We ran DFT-r2SCAN on the neutral Al vacancy (V_Al) (site 1 of 2) in montebrasite (LiHAlPO5) (36-site supercell, all Δμ = 0 relative to the elemental phases) and found that its formation energy is 13.81 eV.
We ran DFT-r2SCAN on S5 Sc5 Se1 [P-1] and found that its density of states within about 0.4 eV of the Fermi level is 0.376 states/eV per atom.
We ran r2SCAN+D3(BJ)-ATM+SOC on a (010)-oriented Bi1 Fr1 Na2 surface [Pmmn] (t_film = 7.6 Å) and found that its surface energy is 0.30 J/m².
We ran HISS+SOC on a (0001)-oriented Al4 Cu1 Ir2 surface [R-3m] (t_film = 13.3 Å) (remark: doubtful: it includes the strain energy of another functional's geometry) and found that its surface energy is 1.73 J/m².
When Na4 Se4 Sn1 [P-421c] is calculated with DFT (LDA), the formation energy is -0.95 eV per atom.
We ran DFT (LDA) on a (11-20)-oriented Ba1 Ge1 Ir1 O6 surface [P312] (t_film = 10.2 Å) (remark: not the ground state; doubtful: it includes the strain energy of another functional's geometry) and found that its surface energy is 0.95 J/m².
When a sheet of WSnS2Te2 [Cm] (1 layer) is calculated with DFT-r2SCAN (remark: doubtful: it includes the strain energy of another functional's geometry), the formation energy is -0.10 eV per atom.
When C1 O2 Rb1 [Pbam] is calculated with HSE12s, the calculated widest gap near the Fermi level is 5.031 eV and the calculated gap between filled and empty levels is 5.031 eV.
When Ir2 Li1 Na1 Sn2 Ti2 [P-4m2] is calculated with DFT-PBEsol, the volume is 15.8 Å³ per atom.
When a P-for-O substitution (P_O) in La5 O1 Sn3 [P63/mcm] (1 out of 4) is calculated with MACE-MPA-0 (machine-learned potential), the substitution energy is 2.63 eV.
We ran DFT-r2SCAN on a (0001)-oriented Co4 Fe1 surface [P-3m1] (t_film = 20.2 Å) and found that its work function is 4.95 eV.
We ran WC on the neutral Ba vacancy (V_Ba) (site 1 of 2) in Ba3 Fe1 O9 Ta2 [P-3m1] (supercell size: 30 atoms) and found that its density of states within about 0.4 eV of the Fermi level is 0.022 states/eV per atom, its spin polarisation near the Fermi level is 3.52 %, its net spin moment of the cell is 9.99 μB and its largest spin moment on one atom is 4.021 μB.
We ran HSEsol+SOC on a (11-20)-oriented As1 In1 Te1 Zn1 surface [R3m] (t_film = 10.7 Å) and found that its electron affinity is 4.03 eV.
When a film with its surfaces parallel to the (101) planes of F1 I1 Rb1 (thickness ≈ 8 Å, indices referred to the ordered cell) is calculated with DFT-PBEsol, the calculated band gap is 1.55 eV.
We ran DFT-HSE06 on a (100)-oriented Ni1 Sc3 Zn2 surface [Cmmm] (t_film = 11.6 Å) and found that its calculated band gap is 0.00 eV.
We ran B3LYP on neutral Al on the B site (Al_B) in Al3 B1 Ga2 N6 [R3] (supercell size: 48 atoms) and found that its calculated widest gap near the Fermi level is 5.413 eV and its calculated gap between filled and empty levels is 5.413 eV.
When the (11-20) surface of SrZnBiH [P3m1] (6.7 Å film) is calculated with DFT-HSE06, the distance between the film's outermost nuclei is 6.272 Å and the shortest distance between two atoms is 1.634 Å.
When the neutral Ge vacancy (V_Ge) (site 2 of 2) in Ba2 Cu1 Ge3 [Fmmm] (supercell size: 24 atoms) is calculated with DFT-PBEsol, the density of states within about 0.4 eV of the Fermi level is 0.467 states/eV per atom.
When the (111) surface of Cs2WBr6 [Fm-3m] (12.2 Å film) is calculated with optB88-vdW, the work function is 4.18 eV.
When a (11-20)-oriented Al3 Co1 Cu2 surface [P3m1] (t_film = 8.2 Å) is calculated with DFT-r2SCAN, the surface energy is 1.48 J/m².
When Hf1 O4 Zr1 [I41/a] is calculated with N12, the shear modulus (Hill average) is 64.15 GPa, the Young's modulus (Hill average) is 173.9 GPa, the elastic constant C11 is 488.1 GPa, the elastic constant C12 is 139.9 GPa, the elastic constant C13 is 71.15 GPa and the elastic constant C33 is 319.2 GPa.
We ran DFT (LDA) on a neutral Cs vacancy in CsRbLi2Se2 [P4mm] (48-atom cell, from the pure elements) (remark: doubtful: it includes the strain energy of another functional's geometry) and found that its formation energy is 2.94 eV.
When a (010)-oriented C1 Cr3 surface [Pnma] (t_film = 16.5 Å) is calculated with HSE12s (remark: doubtful: it includes the strain energy of another functional's geometry), the surface energy is 3.69 J/m².
We ran DFT-HSE06 on a nanosheet of molybdenum nitride trichloride [P-1] (N = 2 layers) and found that its ionization energy is 8.58 eV.